Calculated properties

compound & symmetry & functional & result \\
\hline
Ba$_2$CuRuO$_6$ (barium copper ruthenium oxide) & #139 & r²SCAN+U & calculated electronic band gap 0.0 eV \\
Br1 Cr2 O4 P1 & #14 & HSE06 & calculated electronic band gap 3.6 eV \\
tin monoxide (SnO) & #57 & r²SCAN+rVV10 & nearest-neighbour Sn–O distance 2.13 Å \\
O5 Pb2 Te1 & #15 & r2SCAN & electron band mass 0.50 mₑ \\